DFT results

Compound & Space group & Method & Remark & Formation energy [eV per atom] \\
\hline
Sn3O4 & Pbam & DFT (LDA) & doubtful: it includes the strain energy of another functional's geometry & -1.65 \\
Tl$_{2}$Se$_{5}$ & C2/m & PET-MAD-S 1.6 (machine-learned potential) & - & -0.22 \\
Li$_{2}$InBiCl$_{6}$ & R$\bar{3}$ & MACE-MPA-0 (machine-learned potential) & - & -1.41 \\
IrPtCo$_{3}$Al$_{5}$ & P4mm & DFT-HSE06 & doubtful: it includes the strain energy of another functional's geometry & -0.73 \\